Calculated properties

Task: estimate the SCAN result for the (11-20) surface of Cd5S3Se2 (R3m) (6.3 Å film).
Answer: calculated direct band gap 2.008 eV

Q: What does DFT-HSE06 give for a Mn atom occupying a Si lattice site (Mn_Si) (next to 4 Si) in Si₅C₃ (P4̄3m) (sublattice concentration 1/20) (remark: doubtful: the moment doesn't fit the electron count, so bands are partly filled on this k-mesh)?
A: The calculated occupied-unoccupied gap is 0.000 eV, the cell spin magnetic moment is 2.251 μ_B and the max. atomic spin moment ms is 2.816 μ_B.

Q: What does PET-OMat-S+D3(BJ) (machine-learned potential) give for an ultrathin sheet of Ga₂TeSe (P3m1) (layer count 2)?
A: The cleaving energy is 0.35 J m⁻².

Q: What does DFT (LDA) give for an ultrathin sheet of Bi₂Te₂Se (R3̄m) (layer count 2)?
A: The ionization potential (IP) is 5.30 eV.

Q: What does rSCAN give for an ultrathin sheet of As₂SSe₂ (remark: doubtful)?
A: The ionization potential (IP) is 5.37 eV.

Q: What does DFT-PBEsol give for a neutral vacancy on the C sublattice (V_C) (site 4 of 5) in Ti₂Si₃C₅ (R3m) (40-atom cell, μi = μi(pure element))?
A: The formation energy E_f is 1.44 eV.

Task: estimate the HSE06@PBE result for the (112̄0) face of magnesium zinc oxide (MgZnO₂) (P3m1) (8.2 Å thick film).
Answer: calculated E_gap 3.79 eV
Experiment gives Mg0.5Zn0.5O (alloy) a band gap of 4.5 eV (film).

Q: What does WC give for the corundum-type rhodium(III) oxide (0001) surface (4.7 Å thick film)?
A: The WF is 5.17 eV.

Q: What does PBE+D3(BJ) give for TaWS4 (Cm)?
A: The average interlayer spacing is 5.916 Å.

Task: estimate the DFT-r2SCAN result for Nb substituting for Ta (site 3 of 3) in Hf2ZrTa3N6 (P3m1) (8.33% Nb).
Answer: D(E) averaged from about 0.4 eV below to about 0.4 eV above EF 0.289 states/eV per atom

Q: What does WC give for the (1 0 0) face of Ag-Al compound AgAl₅ (C2/m) (21.0 Å thick film) (remark: doubtful)?
A: The D(E) averaged from about 0.2 eV below to about 0.2 eV above EF is 0.384 states/eV per atom.

Q: What does HSE06@PBE give for the (11-20) surface of InAlPAs (R3m) (10.3 Å film)?
A: The calculated direct band gap is 1.730 eV.